crystal, symmetry, functional, result
W₅Cu, "Cmmm, #65", HISS, density of states within about 0.4 eV of the Fermi level 0.488 states/eV per atom
CrPd₄Au, "Pmmm, #47", v2-sregTM, density of states within about 0.4 eV of the Fermi level 0.995 states/eV per atom; spin polarisation near the Fermi level 35.01 %; largest spin moment on one atom 2.989 μB